Computed values

We ran r2SCAN on cubic perovskite BaPaO3 and found that its density is 7.64 g/cm^3, its energy relative to competing phases is 57 meV/atom and its cohesive energy of the solid is 6.84 eV/atom.

When Sc3FeC4 [Immm] is calculated with r2SCAN, the density is 4.42 g/cm^3, the energy relative to competing phases is -17 meV/atom, the cohesive energy of the solid is 6.40 eV/atom and the electronic density of states at the Fermi level N(EF) is 0.25 per eV per atom.

When MoNiP2 [P63/mmc] is calculated with r2SCAN, the density is 6.72 g/cm^3, the energy relative to competing phases is -30 meV/atom, the cohesive energy of the solid is 4.89 eV/atom and the electronic density of states at the Fermi level N(EF) is 0.26 per eV per atom.

When Y5Ti3N8 [R-3m] is calculated with r2SCAN, the density is 5.84 g/cm^3, the energy relative to competing phases is 144 meV/atom, the cohesive energy of the solid is 6.37 eV/atom and the electronic density of states at the Fermi level N(EF) is 0.29 per eV per atom.